Formula, Space group, System, Method, Result
WMo3S5Se3, Pm, "V substituting for Mo (next to 5 S and 1 Se), 1 in 6", r2SCAN+D3(BJ), lattice constant a 5.580 Å; b-axis length 3.225 Å; c-axis length 12.50 Å; avg. dopant–NN distance (6 neighbors) 2.379 Å; change in average atomic volume -0.950 %
L12 Cu3Pd, -, -, PBE, density of states within about 0.4 eV of the Fermi energy 0.369 states/eV per atom